[LDA] WS2 (Pa-3): density of states within about 0.4 eV of the Fermi level = 1.010 states/eV per atom
[rev-vdW-DF2] Ba3 Ge3 Pb2 Sb1 Sr3 (C2): density of states within about 0.4 eV of the Fermi level = 0.545 states/eV per atom
[WC] Cu2SnTe3 (Cc), Cc order: density of states within about 0.4 eV of the Fermi level = 0.281 states/eV per atom
[optB88-vdW] PbAs (C2/m), -4.5% uniaxial strain along [001], other dimensions held: density of states within about 0.4 eV of the Fermi level = 0.202 states/eV per atom
[PBEsol] Nb1 Pd1 Se1 (P2₁3): density of states within about 0.4 eV of the Fermi level = 0.990 states/eV per atom
[BEEF-vdW] C1 Cr1 N2 V2 (Fmmm), +0.5% (001) biaxial strain: density of states within about 0.4 eV of the Fermi level = 0.715 states/eV per atom, largest spin moment on one atom = 1.540 μB
[OFR2] Sc6AsP2Sb3 (C2/m), -1.5% biaxial strain in the (010) plane: density of states within about 0.4 eV of the Fermi level = 0.209 states/eV per atom
[r²SCAN] Cu2 Ge1 Hg1 Se3 Te1 (Cm): density of states within about 0.4 eV of the Fermi level = 0.125 states/eV per atom
[HSE06] Hf3 N6 Sb1 Ta2 (P3m1), with the lattice vectors of Hf₃Ta₂WN₆: density of states within about 0.4 eV of the Fermi level = 0.175 states/eV per atom
[vdW-DF2] VWS4 (C2/m): density of states within about 0.4 eV of the Fermi level = 0.539 states/eV per atom
[optB88-vdW] C6 Si3 Sn1 Ta2 (P1), with the lattice vectors of Ge₂SnSi₃C₆: density of states within about 0.4 eV of the Fermi level = 0.274 states/eV per atom
[PBEsol] O4 V1 Zr1 (P2/c), without spin polarization: density of states within about 0.4 eV of the Fermi level = 0.650 states/eV per atom, energy relative to the ferromagnetic start = 175.8 meV per V atom
[HSE06] Ca1 La3 Pd2 Si2 (P1): density of states within about 0.4 eV of the Fermi level = 0.510 states/eV per atom
[r2SCAN-L] Al6 Nb1 Ti1 (Cmme), pressure: 8 GPa: density of states within about 0.4 eV of the Fermi level = 0.294 states/eV per atom
[PBEsol] Ag1 Mg5 (I4/mcm), with the lattice vectors of AgCd₅: density of states within about 0.4 eV of the Fermi level = 0.386 states/eV per atom
[HSE06] Fe1 Pt2 (I4₁/amd), without spin polarization: density of states within about 0.4 eV of the Fermi level = 0.840 states/eV per atom, energy relative to the ferromagnetic start = 3150 meV per Fe atom
[r²SCAN] C2 Ga1 Mo3 (P6₃/mmc), with the lattice vectors of Nb₃GaC₂: density of states within about 0.4 eV of the Fermi level = 0.696 states/eV per atom
[PBEsol] Ag5 O4 S1 Sb1 (P4/nmm): density of states within about 0.4 eV of the Fermi level = 0.141 states/eV per atom
[PBEsol] Th3P4-type La₃Te₄, ε_[110] = -1%, uniaxial: density of states within about 0.4 eV of the Fermi level = 0.724 states/eV per atom, energy relative to the unstrained cell = 0.727 meV/atom, uniaxial stress, positive in tension = -0.774 GPa
[HSE06] Be1 Cu2 Se4 Sn1 (Aem2): density of states within about 0.4 eV of the Fermi level = 0.080 states/eV per atom
[LDA] Mg1 Ni2 O4 (Fd3̄m): density of states within about 0.4 eV of the Fermi level = 0.602 states/eV per atom, spin polarisation near the Fermi level = 72.46 %, largest spin moment on one atom = 0.713 μB
[r²SCAN] Ag3Cu2F7 (I4/mmm), at 16 GPa: density of states within about 0.4 eV of the Fermi level = 0.276 states/eV per atom
[PBEsol] O8 Sb1 Ti3 Zn2 (R3̄m), with the lattice vectors of Zn₂SbNi₃O₈: density of states within about 0.4 eV of the Fermi level = 0.418 states/eV per atom, shear modulus (Hill average) = 40.92 GPa, Young's modulus (Hill average) = 116.0 GPa, elastic constant C11 = 268.0 GPa, elastic constant C12 = 177.1 GPa, elastic constant C13 = 232.2 GPa
[r²SCAN] Magnéli phase W₁₀O₂₉, +2.4% shear deformation between [001] and [010]: density of states within about 0.4 eV of the Fermi level = 0.110 states/eV per atom, shear stress = 1.470 GPa